{"compound": "Pd₂In₃", "space_group": "P3̄m1", "system": "Ga_In (11-fold site), 1 in 27", "method": "DFT (r2SCAN)", "average nearest-neighbor distance at the 11-coordinate dopant site [Å]": 2.967, "per-atom volume change ΔV/V_0 [%]": -0.612}
{"compound": "Ba₂PN₃", "space_group": "P1̄", "system": "Pb_Ba (11-fold site), 1 in 12", "method": "hybrid DFT (HSE06)", "remark": "doubtful: the result may have an error that comes from the set-up or the analysis", "average nearest-neighbor distance at the 11-coordinate dopant site [Å]": 3.029}
{"compound": "Cu₂Al₃", "space_group": "P3̄m1", "system": "Ca_Cu, 1 in 12", "method": "DFT (r2SCAN)", "average nearest-neighbor distance at the 11-coordinate dopant site [Å]": 3.166, "per-atom volume change ΔV/V_0 [%]": 5.285}
{"compound": "TiIrGa₅", "space_group": "P4/mmm", "system": "Hg_Ga (11-fold site), 1 in 20", "method": "DFT (r2SCAN)", "average nearest-neighbor distance at the 11-coordinate dopant site [Å]": 2.906, "per-atom volume change ΔV/V_0 [%]": 2.397}
{"compound": "Y₅Ge₃", "space_group": "P6₃/mcm", "system": "Sc_Ge, 16.7% Sc", "method": "DFT (r2SCAN)", "remark": "doubtful: the cells may differ in a second way, such as a distortion that only some of them made, so their differences needn't come from the stated change", "average nearest-neighbor distance at the 11-coordinate dopant site [Å]": 3.332}